| compound | case | method | remark | result |
|---|---|---|---|---|
| amorphous SiO₂ with 4.1 OH/nm² | reaction WF6 → WF5* + F* at a full inhibitor layer of acetic acid (bound by AcOH + OH* → C2H3O2* + H2O; 3.4 per nm²), 1.45 nm² cell, gas at 10 Pa | transition-state theory on r2SCAN+rVV10 | not checked against measurements; one patch of a glass that a learned potential made; the slab has a lower form; with estimated vibrations | log10 of the first-order pre-exponential factor for reaction of the adsorbed species in s⁻¹ at 400 °C 10.6; log10 of the forward rate constant from the adsorbed state (s⁻¹) at 400 °C 3.4 |
| amorphous Al₂O₃ with 7.2 OH/nm² | reaction [C6H5N]H* + AlMe2(OiPr) → [C6H5N]AlMe(OiPr)* + CH4 (AlMe2(OiPr) = isopropoxodimethylaluminium) at a full inhibitor layer of aniline (bound by aniline + OH* → C6H6N* + H2O; 4.5 per nm²), less one molecule per cell,, 1.11 nm² cell, gas at 10 Pa | transition-state theory on r2SCAN+rVV10 | not checked against measurements; one patch of a glass that a learned potential made; the slab has a lower form; with estimated vibrations | log10 of the first-order pre-exponential factor for reaction of the adsorbed species in s⁻¹ at 250 °C 13.1; log10 of the forward rate constant from the adsorbed state (s⁻¹) at 250 °C 3.6 |